DFT results

The reaction O-Co(iPr-amd)* + HCOOH → O-Co(O2CH)* + HiPr-amd (co-reactant's ligand exchange; following O-H* + Co(iPr-amd)2 → O-Co(iPr-amd)* + HiPr-amd; the grafted Co is bonded to one O and one OH of the surface; iPr-amd = N,N'-diisopropylacetamidinato) on hydroxylated (101) surface of α-cristobalite SiO2, 4.9 OH nm⁻², all single silanols (1.63 nm² cell) was studied in transition-state theory on rev-vdW-DF2//r²SCAN+rVV10 (remark: r2SCAN+rVV10 missed its lab check on barriers; a lower path may exist; the products lie above the transition state; the reference surface isn't in its lowest form; the reference surface relaxed to a lower form), where its log10 k_ads→TS (k in s⁻¹) at 100 °C equals 10.4, its log10 k_ads→TS (k in s⁻¹) at 200 °C equals 11.0, its log10 k_ads→TS (k in s⁻¹) at 300 °C equals 11.4 and its log10 k_ads→TS (k in s⁻¹) at 400 °C equals 11.7.